Ir₄Si₅(001)/GaAs(100) stack by r²SCAN+rVV10 (remark: this method failed a lab check: work of separation) → interfacial work of separation 1.86 J/m2
TiC(100)/SiO₂(001) [P4₃2₁2] stack by r²SCAN+rVV10 (remark: this method failed a lab check: work of separation) → interfacial work of separation 0.81 J/m2
Cu₃VS₄(100)/MgTe(11-20) stack by r²SCAN+rVV10 → interfacial work of separation 0.33 J/m2
NaI(100)/trigonal GeO₂(10-11) stack by r²SCAN+rVV10 → interfacial work of separation 0.25 J/m2, interface dipole potential -0.92 eV
MgGeP₂(101)/AgAlS₂(101) stack, lattice match 2 by r²SCAN+rVV10 → interfacial work of separation 1.06 J/m2, interface dipole energy -0.89 eV
Pd₂Si(10-10)/IrO₂(100) stack by r²SCAN+rVV10 → interfacial work of separation 2.62 J/m2, shortest nearest-neighbour distance across the interface 1.67 Å, work function of Pd₂Si minus that of IrO₂ -1.40 eV
Cu₃VS₄(100)/Bi₂SiO₅(100) stack by r²SCAN+rVV10 → interfacial work of separation 0.55 J/m2, interface dipole potential 1.61 eV
Cmcm ZrSi2(010) on I-42m Zr3GeO8(001) by r²SCAN+rVV10 (remark: this method failed a lab check: work of separation) → interfacial work of separation 2.02 J/m2
In(101) on LiGaO2(100) (β-NaFeO2 structure) by r²SCAN+rVV10 (remark: this method failed a lab check: a work of adhesion's change between two substrates) → interfacial work of separation 0.59 J/m2, interfacial work of adhesion (bounded above by 2γ of the metal) 0.59 J/m2, angle of contact 82 degrees
I4mm Pb2ZrTiO6(100) [perovskite (110)] on Cmc21 Sr2Nb2O7(010) by r²SCAN+rVV10 → interfacial work of separation 0.55 J/m2, interface dipole potential -0.57 eV
Ni₃Se₂(10-11)/NbAs(001) stack by r²SCAN+rVV10 (remark: the work of separation and contact potential missed their lab checks) → interfacial work of separation 1.05 J/m2, work function of Ni₃Se₂ minus that of NbAs 0.19 eV
MnPt(001)/NiTe₂(0001) stack by r²SCAN+rVV10 → interfacial work of separation 1.90 J/m2